Computed values

With PBEsol, we obtain for Mn2VPO7 in Cm a maximum local spin moment of 3.781 μ_B and an alloy formation enthalpy from the C2/m parent compounds Mn2V2O7 and Mn2P2O7 of -19.01 meV atom⁻¹.
With HSE06, we obtain for Suzuki-type Na6MnCl8 a maximum local spin moment of 4.527 μ_B.
With r2SCAN, we obtain for a (001)-oriented surface of rutile CrO2 in P4_2/mnm (5.8 Å thick layer) a maximum local spin moment of 2.767 μ_B.
With HSEsol, we obtain for a two-dimensional crystal of TiCrS4 in P2/m (number of layers: 2) a maximum local spin moment of 2.793 μ_B.